glassy Ta$_{0.74}$Ti$_{0.26}$O$_{2.37}$ by r²SCAN+rVV10 (remark: a learned potential made the glass) -> harmonic c$_V$ at 500 K 0.401 kJ/(kg K), harmonic c$_V$ at 600 K 0.416 kJ/(kg K)
glassy Sr$_{0.4}$Al$_{0.3}$Si$_{0.3}$O$_{1.45}$ by r²SCAN+rVV10 (remark: a learned potential made the glass) -> ⟨Z*⟩ of Al 2.56 e, ⟨Z*⟩ of O -1.80 e, ⟨Z*⟩ of Si 2.93 e, ⟨Z*⟩ of Sr 2.41 e
glassy Hf$_{0.75}$Sr$_{0.25}$O$_{1.75}$ by r²SCAN+rVV10 (remark: a learned potential made the glass) -> ion-clamped dielectric constant 3.98, static dielectric constant ε$_0$ 17.0
amorphous Fe76B16Zr8 by r2SCAN (remark: a learned potential made the glass; this method failed its lab check) -> lattice thermal conductivity κ$_L$ at 300 K 0.80 W m⁻¹ K⁻¹
amorphous Sr39Al33Sc19Si9 oxide by r2SCAN (remark: a learned potential made the glass) -> per-atom formation energy -3.269 eV per atom
glassy Si$_{0.78}$Mg$_{0.22}$O$_{1.78}$ by r²SCAN+rVV10 (remark: a learned potential made the glass) -> ion-clamped dielectric constant 2.20, static dielectric constant ε$_0$ 4.45
glassy Al$_{0.78}$Ta$_{0.14}$Zr$_{0.08}$O$_{1.68}$ by r²SCAN+rVV10 (remark: a learned potential made the glass; this method failed its lab check; its conductivities tend to be low) -> Allen–Feldman thermal conductivity κ$_{AF}$ at T = 100 K 0.449 W m⁻¹ K⁻¹, Allen–Feldman thermal conductivity κ$_{AF}$ at T = 150 K 0.703 W m⁻¹ K⁻¹, Allen–Feldman thermal conductivity κ$_{AF}$ at T = 200 K 0.901 W m⁻¹ K⁻¹, Allen–Feldman thermal conductivity κ$_{AF}$ at T = 250 K 1.05 W m⁻¹ K⁻¹, Allen–Feldman thermal conductivity κ$_{AF}$ at T = 400 K 1.30 W m⁻¹ K⁻¹, Allen–Feldman thermal conductivity κ$_{AF}$ at T = 500 K 1.38 W m⁻¹ K⁻¹
glassy B-H-Si-C (16 at.% H, 12 at.% Si and 8 at.% C, balance B, density 2.343 g/cm³) by r2SCAN (remark: a learned potential made the glass) -> static dielectric constant ε$_0$ 13.755
glassy Zr$_{0.6}$Y$_{0.4}$O$_{1.8}$ by r²SCAN+rVV10 (remark: a learned potential made the glass; this method failed its lab check; its conductivities tend to be low) -> AF thermal conductivity at 300 K 0.990 W m⁻¹ K⁻¹, thermal diffusivity D at T = 300 K 0.403 mm²/s
glassy Hf$_{0.66}$Al$_{0.23}$Mg$_{0.11}$O$_{1.775}$ by r²SCAN+rVV10 (remark: a learned potential made the glass) -> ion-clamped dielectric constant 3.98, static dielectric constant ε$_0$ 18.1
glassy Hf–Si–O (16.7 at.% Hf, 16.7 at.% Si and 66.7 at.% O), $\mathrm{C_{i}}$ defect, mean value for the sites sampled by HSE06 (remark: this method missed its lab check; a learned potential made the glass) -> unrelaxed charge transition level from E$_{VBM}$, +3 → +2 in the +3 geometry 4.31 eV, vertical trap depth below the conduction band edge for q = +3 → +2 1.60 eV, unrelaxed charge transition level from E$_{VBM}$, +1 → +2 in the +1 geometry 0.68 eV, vertical trap depth below the conduction band edge for q = +1 → +2 5.26 eV, unrelaxed charge transition level from E$_{VBM}$, +1 → 0 in the +1 geometry 4.46 eV, vertical trap depth below the conduction band edge for q = +1 → 0 1.49 eV
amorphous Bi39Ta37Zr24 oxide by r²SCAN+rVV10 (remark: a learned potential made the glass) -> material density 7.80 g/cm^3